Simulation summary

With DFT-r2SCAN, we obtain for Sc2V4Si5 (Ibam) a plasma energy ħω_p of 1.02 eV, a √⟨v_F²⟩ of 1.84 ×10⁵ m/s, an interconnect figure of merit ρλ of 95.8 ×10⁻¹⁶ Ω m², a smallest intraband plasma frequency of 0.57 eV, a maximum plasma frequency of 1.31 eV and a resistivity–mean free path product along the best axis of 61.7 ×10⁻¹⁶ Ω m².
With r2SCAN+U, we obtain for Pu2HCl8 (P-1) a magnetization of 0.35 T.